When MnPd3O8 in R-3m (300 K) is calculated with r2SCAN meta-GGA, the median free path (heat carriers) is 200 nm, the median speed (heat carriers) is 3.2 km/s and the median lifetime (heat carriers) is 61 ps.

We ran r2SCAN meta-GGA on Ba2HfSnO6 in Fm-3m (at 600 K) and found that its median free path (heat carriers) is 8.0 nm, its median speed (heat carriers) is 2.9 km/s and its median lifetime (heat carriers) is 3.7 ps.

We ran r2SCAN+U on Ba3NiSn2O9 in P-3m1 (at 300 K) and found that its median free path (heat carriers) is 26 nm, its median speed (heat carriers) is 3.0 km/s and its median lifetime (heat carriers) is 7.5 ps.

When Ba2HoRuO6 in Fm-3m (600 K) is calculated with r2SCAN meta-GGA, the median free path (heat carriers) is 6.7 nm, the median speed (heat carriers) is 2.8 km/s and the median lifetime (heat carriers) is 3.4 ps.